compound & symmetry & case & method & remark & result & measured \\
\hline
cubic ScNi$_4$Au & F$\bar{4}$3m, no. 216 & - & DFT-r2SCAN & - & crystal density 10.25 g cm⁻³; mean NN distance 2.523 Å; a 6.760 Å; avg. distance from Au to its 16 NNs 2.833 Å & a = 6.828 Å (MgSnCu4 type, X-ray powder diffraction) \\
tetragonal CaMg$_2$Sb$_2$ & I4/mmm, no. 139 & - & DFT-r2SCAN & - & crystal density 3.922 g cm⁻³; mean NN distance 3.009 Å; a 4.411 Å; c-axis length 14.46 Å; avg. distance from Ca to its 8 NNs 3.596 Å & CaMg2Sb2 (Al2CaSi2 type, P-3m1): density 3.95 g/cm³ (direct density measurement) \\
tetragonal MgCdY$_6$Al$_4$ & P4/mmm, no. 123 & superlattice with a 2 + 2 repeat & DFT-r2SCAN & - & crystal density 4.398 g cm⁻³; mean NN distance 3.143 Å & - \\
trigonal Cr$_3$Fe$_3$N$_2$ & P321, no. 150 & superlattice with a 1 + 1 repeat & DFT-PBEsol & - & crystal density 7.504 g cm⁻³; mean NN distance 1.887 Å; a 4.586 Å; c-axis length 4.271 Å; avg. distance from Cr to its 2 NNs 1.885 Å; avg. distance from Fe to its 2 NNs 1.888 Å & - \\
tetragonal AlGaSnBi$_2$ & P4/mmm, no. 123 & superlattice with a 2 + 2 repeat & DFT-PBEsol & - & crystal density 8.206 g cm⁻³; mean NN distance 2.996 Å; a 3.885 Å; c-axis length 33.98 Å; avg. distance from Ga to its 4 NNs 2.747 Å; avg. distance from Al to its 4 NNs 2.747 Å & - \\
ScSeF & P4/nmm & - & DFT-HSE06 & - & crystal density 5.236 g cm⁻³; mean NN distance 2.476 Å; a 3.636 Å; c-axis length 6.859 Å; avg. distance from Se to its 13 NNs 3.005 Å & - \\
monoclinic MgZnSbN$_3$ & Cm, no. 8 & superlattice with a 1 + 1 repeat & DFT-HSE06 & - & crystal density 5.302 g cm⁻³; mean NN distance 1.996 Å; a 5.830 Å; unit-cell edge length b 10.14 Å; c-axis length 5.369 Å; interaxial angle β in the conventional cell 90.22 degrees & - \\
AlN & - & - & DFT-HSE06 & - & crystal density 3.283 g cm⁻³; mean NN distance 1.886 Å; a 3.104 Å; c-axis length 4.970 Å; avg. distance from Al to its 4 NNs 1.889 Å & density 3.26 g/cm³ (point group 6mm), a = 3.112, c = 4.982 Å (300 K) \\
orthorhombic ZrTiS$_2$ & Pmma, no. 51 & superlattice with a 1 + 1 repeat & DFT-r2SCAN & - & crystal density 5.162 g cm⁻³; mean NN distance 2.536 Å; a 6.761 Å; unit-cell edge length b 3.336 Å; c-axis length 5.795 Å; avg. distance from Ti to its 6 NNs 2.528 Å & - \\
orthorhombic AgAuIn$_2$ & Pmc2$_1$, no. 26 & superlattice with a 1 + 1 repeat & DFT-r2SCAN & - & crystal density 10.36 g cm⁻³; mean NN distance 2.825 Å; a 3.756 Å; unit-cell edge length b 6.483 Å; c-axis length 7.039 Å; avg. distance from Au to its 8 NNs 2.864 Å & - \\
orthorhombic TaTiW$_2$ & Pmma, no. 51 & superlattice with a 2 + 2 repeat & DFT-r2SCAN & - & crystal density 15.07 g cm⁻³; mean NN distance 2.744 Å; a 4.522 Å; unit-cell edge length b 3.213 Å; c-axis length 9.050 Å; avg. distance from Ti to its 8 NNs 2.766 Å & - \\
Tl2Al2P2SbAs & Pm & 2 + 2 superlattice & DFT-r2SCAN & - & crystal density 5.612 g cm⁻³; mean NN distance 2.526 Å; a 8.484 Å; unit-cell edge length b 4.194 Å; c-axis length 12.00 Å; interaxial angle β in the conventional cell 90.03 degrees & - \\
tetragonal Zn$_2$SeS & P4/mmm, no. 123 & superlattice with a 3 + 3 repeat & DFT-r2SCAN & - & crystal density 5.721 g cm⁻³; mean NN distance 2.523 Å; a 3.679 Å; c-axis length 15.56 Å; avg. distance from Se to its 6 NNs 2.633 Å; avg. distance from S to its 6 NNs 2.564 Å & - \\
monoclinic Y$_2$SeSF$_2$ & P2/m, no. 10 & superlattice with a 1 + 1 repeat & DFT-HSE06 & - & crystal density 4.450 g cm⁻³; mean NN distance 2.468 Å; a 6.782 Å; unit-cell edge length b 3.965 Å; c-axis length 9.458 Å; interaxial angle β in the conventional cell 106.4 degrees & - \\
monoclinic Zn$_2$In$_2$As$_2$SeS & Pm, no. 6 & superlattice with a 2 + 2 repeat & DFT-HSE06 & - & crystal density 5.105 g cm⁻³; mean NN distance 2.492 Å; a 8.272 Å; unit-cell edge length b 4.165 Å; c-axis length 11.73 Å; interaxial angle β in the conventional cell 90.58 degrees & - \\
Sr2Mg2BiSb & I4mm & 1 + 1 superlattice & DFT-r2SCAN & - & crystal density 5.032 g cm⁻³; mean NN distance 3.215 Å; a 4.649 Å; c-axis length 16.93 Å; avg. distance from Sb to its 9 NNs 3.275 Å; avg. distance from Bi to its 9 NNs 3.295 Å & - \\
tetragonal TiIr$_2$Cu & P4/mmm, no. 123 & - & DFT-r2SCAN & - & crystal density 14.96 g cm⁻³; mean NN distance 2.656 Å; a 3.917 Å; c-axis length 3.587 Å; avg. distance from Ti to its 12 NNs 2.694 Å & - \\
trigonal Cr$_6$SnGe & P$\bar{3}$m1, no. 164 & superlattice with a 2 + 2 repeat & DFT-r2SCAN & - & crystal density 8.013 g cm⁻³; mean NN distance 2.461 Å; a 5.331 Å; c-axis length 8.476 Å; avg. distance from Ge to its 12 NNs 2.670 Å; avg. distance from Sn to its 12 NNs 2.717 Å & - \\
Fr2ZnCdAs2 & P-6m2 & 1 + 1 superlattice & DFT-r2SCAN & - & crystal density 6.244 g cm⁻³; mean NN distance 3.019 Å; a 4.442 Å; c-axis length 12.04 Å; avg. distance from Zn to its 3 NNs 2.564 Å; avg. distance from Cd to its 3 NNs 2.564 Å & - \\
orthorhombic TaCoPtAl & Pmma, no. 51 & - & DFT-r2SCAN & - & crystal density 13.42 g cm⁻³; mean NN distance 2.597 Å; a 5.578 Å; unit-cell edge length b 3.648 Å; c-axis length 5.618 Å; avg. distance from Ta to its 12 NNs 2.738 Å & - \\
IrPtSi2 & Pmc21 & 1 + 1 superlattice & DFT-r2SCAN & - & crystal density 12.58 g cm⁻³; mean NN distance 2.403 Å; a 3.546 Å; unit-cell edge length b 6.046 Å; c-axis length 5.460 Å; avg. distance from Pt to its 10 NNs 2.678 Å & - \\
rhombohedral TaNbS$_4$ & R3m, no. 160 & superlattice with a 2 + 2 repeat & r²SCAN+D3(BJ) & - & crystal density 5.798 g cm⁻³; mean NN distance 2.468 Å; a 3.345 Å; c-axis length 71.32 Å; avg. distance from Ta to its 6 NNs 2.466 Å; avg. distance from Nb to its 6 NNs 2.470 Å & - \\
ZrMnCoSn & F-43m & - & DFT-r2SCAN & doubtful: the cells may be in different spin or electronic states, so their differences needn't come from the stated change & crystal density 8.884 g cm⁻³; mean NN distance 2.699 Å; avg. distance from Sn to its 8 NNs 2.699 Å & - \\
tetragonal CrFeIr$_6$ & P4/mmm, no. 123 & superlattice with a 1 + 1 repeat & DFT-PBEsol & - & crystal density 19.44 g cm⁻³; mean NN distance 2.659 Å; a 5.344 Å; c-axis length 3.772 Å; avg. distance from Cr to its 12 NNs 2.663 Å; avg. distance from Fe to its 12 NNs 2.677 Å & - \\